MnI₂ in C2/m, no. 12, in the MnAt₂ lattice; MS1; largest spin moment on one atom: 4.512 μB [experiment: unstrained MnI2 (CdI2 type, P-3m1): ordered moment = 4.6 μB (for Mn, helimagnetic phase)]
AgLi₂InF₆ in R3, no. 146; PBEsol; formation energy: -2.35 eV per atom
LaOs₂In₂B in P4/mmm, no. 123; PBEsol; formation energy: -0.20 eV per atom
Ni₃Te₄ in C2/m, no. 12; PET-OMat-S (machine-learned potential); volume: 20.4 Å³ per atom